Calculated properties

Au2NiZn2, film, in (001) orientation,, thickness: approx. 11 Å, indexing: ordered cell, substitution: Li for outermost Zn / LDA / DOS near EF (about ±0.2 eV): 0.404 states/eV per atom
BaGa2Pt in R-3m, rhombohedral, (11-20) face, 4.3 Å thick film / PBEsol / DOS near EF (about ±0.2 eV): 0.582 states/eV per atom
IrZn2Ge in P63/mmc, (0001) surface, 12.3 Å film / r²SCAN+rVV10 / DOS near EF (about ±0.2 eV): 0.195 states/eV per atom
CrMn3Te8 in R-3m, rhombohedral, 2D sheet, thickness 1 layer / rVV10 / DOS near EF (about ±0.2 eV): 0.319 states/eV per atom / spin polarisation near the Fermi level: 1.94 % / maximum atom-resolved spin moment: 3.026 μ_B
BaNiGe in Pnma, (100) surface, 8.8 Å film / LDA / DOS near EF (about ±0.2 eV): 0.797 states/eV per atom
Y2HfGa2, (100) film, about 14 Å thick (on the ordered crystal's own axes), with Pb for the outermost Ga / HSE06 / DOS near EF (about ±0.2 eV): 0.780 states/eV per atom
AlNi7 in I4/mmm, tetragonal, (100) face, 8.7 Å thick film / r²SCAN+rVV10 / DOS near EF (about ±0.2 eV): 0.981 states/eV per atom / spin polarisation near the Fermi level: -65.52 % / maximum atom-resolved spin moment: 0.811 μ_B
GeLa3N, film, in (100) orientation,, thickness: approx. 10 Å, indexing: ordered cell, substitution: Gd for outermost La / PBEsol / DOS near EF (about ±0.2 eV): 0.921 states/eV per atom / spin polarisation near the Fermi level: -7.19 % / maximum atom-resolved spin moment: 6.686 μ_B
OSc2Zr in Cmmm, orthorhombic, (100) face, 7.2 Å thick film / HSE06 / DOS near EF (about ±0.2 eV): 0.627 states/eV per atom
IrV9 in C2/m, monoclinic, (100) face, 18.0 Å thick film / vdW-DF2 / DOS near EF (about ±0.2 eV): 1.284 states/eV per atom
Ag8Ga in I4/mmm, tetragonal, (110) face, 12.1 Å thick film / SG4 / DOS near EF (about ±0.2 eV): 0.298 states/eV per atom
Pt4Ti, film, in (001) orientation,, film thickness ~14 Å, plane indexed on the ordered lattice / HISS+SOC / DOS near EF (about ±0.2 eV): 0.497 states/eV per atom
BaMg2AgSi in I4mm / r²SCAN+SOC / DOS near EF (about ±0.2 eV): 0.418 states/eV per atom
HfRh3Ge2 in P63/mmc, (10-10) surface, 7.3 Å film / r2SCAN / DOS near EF (about ±0.2 eV): 0.553 states/eV per atom
W in Pm-3n, (311) surface, 4.4 Å film / r2SCAN / DOS near EF (about ±0.2 eV): 0.852 states/eV per atom
AgAl4Cu in P3m1, trigonal, (11-20) face, 5.7 Å thick film / PBEsol (remark: doubtful: the cells may differ in a second way, such as a distortion that only some of them made, so their differences needn't come from the stated change) / DOS near EF (about ±0.2 eV): 0.332 states/eV per atom
Ag2Al4CuIr in P3m1, trigonal, (11-20) face, 4.2 Å thick film / PBEsol / DOS near EF (about ±0.2 eV): 0.531 states/eV per atom
NiPt3 in Pmmm, orthorhombic, (110) face, 8.8 Å thick film / LDA / DOS near EF (about ±0.2 eV): 1.926 states/eV per atom / spin polarisation near the Fermi level: -29.45 % / maximum atom-resolved spin moment: 0.772 μ_B
Cr4FeNb5 in P4/mmm, tetragonal / r2SCAN / DOS near EF (about ±0.2 eV): 0.825 states/eV per atom / spin polarisation near the Fermi level: -40.95 % / maximum atom-resolved spin moment: 1.700 μ_B
Ni3Sb in Pm-3m, cubic, (111) face, 4.2 Å thick film / PBEsol (remark: doubtful: the average over energy may be far from the value at the Fermi level itself, and can even change the other way) / DOS near EF (about ±0.2 eV): 1.180 states/eV per atom
MoV3 in Fm-3m, cubic, (110) face, 6.4 Å thick film / PBEsol / DOS near EF (about ±0.2 eV): 1.380 states/eV per atom
Ga3Rh2Ru in P-3m1, trigonal, (10-10) face, 3.7 Å thick film / r2SCAN / DOS near EF (about ±0.2 eV): 0.916 states/eV per atom
bcc V, (111) face, 16.2 Å thick film / HSE12 / DOS near EF (about ±0.2 eV): 0.870 states/eV per atom
CuIn2Pd3 in P4/mmm, tetragonal, (110) face, 9.2 Å thick film / BEEF-vdW / DOS near EF (about ±0.2 eV): 0.444 states/eV per atom